Computed values

formula, space group, functional, energy of formation [eV/atom]
ZrAu2, "I4/mmm, No. 139", SevenNet-l3i5 (machine-learned potential), -0.58